crystal	symmetry	system	functional	result
CdZn2O3	P3m1	-	r2SCAN meta-GGA	formation energy per atom -1.4 eV per atom
TaV3Ni4	Pmm2	-	r2SCAN meta-GGA	formation energy per atom -0.2 eV per atom
TiSn4C5	P3m1	-	GGA-PBEsol	cell volume per atom 15 Å³/atom
Nb3Cr	P63/mmc	-	r²SCAN-L	electronic DOS in a window of about ±0.4 eV centered on the Fermi energy 0.887 states/eV per atom; energy per atom referenced to the C2/m structure 69.28 meV atom⁻¹
Fe5Pt4Ni4	I4/m	at 8 GPa	BEEF-vdW	electronic DOS in a window of about ±0.4 eV centered on the Fermi energy 1.012 states/eV per atom; spin polarisation in the vicinity of the Fermi level -45.07 %; largest on-site spin moment 2.746 Bohr magnetons
Lu3Si5N9O	Pbcm	-	r2SCAN meta-GGA	lowest zone-centre optic mode frequency (negative when imaginary) 36.55 1/cm
Co2Cu3	R-3m	-	r2SCAN meta-GGA	cell volume per atom 11 Å³/atom
ZrMo2SiC4	P3m1	-	MS2	electronic DOS in a window of about ±0.2 eV centered on the Fermi energy 0.329 states/eV per atom